| crystal | symmetry | system | method | remark | result |
|---|---|---|---|---|---|
| Pd7AlGe2 | I4/mmm | (100) surface, 6.0 Å film | HSE06 hybrid DFT | - | near-Fermi-level density of states (DOS, window half-width ≈ 0.2 eV) 0.280 states/eV per atom |
| orthorhombic SrCa2Ir | Cmcm, no. 63 | (001) facet, 13.8 Å film | mBEEF | - | near-Fermi-level density of states (DOS, window half-width ≈ 0.2 eV) 0.484 states/eV per atom |
| tetragonal Sr2AgZn | P4/mmm, no. 123 | (110) facet, 8.2 Å film | DFT (PBEsol) | doubtful | near-Fermi-level density of states (DOS, window half-width ≈ 0.2 eV) 0.789 states/eV per atom |
| orthorhombic MnSnSb2O8 | Cmmm, no. 65 | (010) facet, 10.2 Å film | r2SCAN meta-GGA | not the ground state | near-Fermi-level density of states (DOS, window half-width ≈ 0.2 eV) 0.142 states/eV per atom; degree of spin polarisation around EF 87.93 %; largest atomic spin magnetic moment 4.275 Bohr magnetons |
| Sc2Ni6Si | - | (100) film, about 8 Å thick (on the ordered crystal's own axes) | GAM | - | near-Fermi-level density of states (DOS, window half-width ≈ 0.2 eV) 0.703 states/eV per atom |
| cubic Hf6Al2N | Fm-3m, no. 225 | (111) facet, 10.0 Å film | DFT (PBEsol) | - | near-Fermi-level density of states (DOS, window half-width ≈ 0.2 eV) 1.079 states/eV per atom |
| hexagonal Au3Ag3Al2 | P-62m, no. 189 | - | DFT (PBEsol) | - | near-Fermi-level density of states (DOS, window half-width ≈ 0.2 eV) 0.243 states/eV per atom |
| Fe2Co3 | - | thin film exposing the (0001) face, about 8 Å thick ({111} on the underlying cubic axes), with Mn for the outermost Co | DFT (PBEsol) | - | near-Fermi-level density of states (DOS, window half-width ≈ 0.2 eV) 1.096 states/eV per atom; degree of spin polarisation around EF -48.12 %; largest atomic spin magnetic moment 3.787 Bohr magnetons |
| monoclinic Ag4SbSe4 | C2/m, no. 12 | (110) facet, 14.7 Å film | DFT (PBEsol) | - | near-Fermi-level density of states (DOS, window half-width ≈ 0.2 eV) 0.349 states/eV per atom |
| tetragonal Nb2Ni | I4/mcm, no. 140 | - | DFT (PBEsol) | - | near-Fermi-level density of states (DOS, window half-width ≈ 0.2 eV) 1.178 states/eV per atom |
| cubic Fe | Fm-3m, no. 225 | (001) facet, 6.8 Å film | r2SCAN meta-GGA | - | near-Fermi-level density of states (DOS, window half-width ≈ 0.2 eV) 1.030 states/eV per atom; degree of spin polarisation around EF -73.84 % |
| orthorhombic Sc3Pt2Al | Immm, no. 71 | (100) facet, 3.5 Å film | r2SCAN meta-GGA | - | near-Fermi-level density of states (DOS, window half-width ≈ 0.2 eV) 0.852 states/eV per atom |
| hexagonal Pd3Ag | P6_3/mmc, no. 194 | (0001) facet, 4.6 Å film | DFT (PBEsol) | - | near-Fermi-level density of states (DOS, window half-width ≈ 0.2 eV) 1.438 states/eV per atom |
| orthorhombic NiCu3 | Pmmn, no. 59 | - | DFT-LDA | - | near-Fermi-level density of states (DOS, window half-width ≈ 0.2 eV) 0.443 states/eV per atom |
| Nb5Te4 | I4/m | (101) surface, 13.7 Å film | DFT (PBEsol) | - | near-Fermi-level density of states (DOS, window half-width ≈ 0.2 eV) 0.670 states/eV per atom |
| Ti3Ga | - | thin film exposing the (111) face, about 9 Å thick | DFT (PBEsol) | - | near-Fermi-level density of states (DOS, window half-width ≈ 0.2 eV) 1.522 states/eV per atom |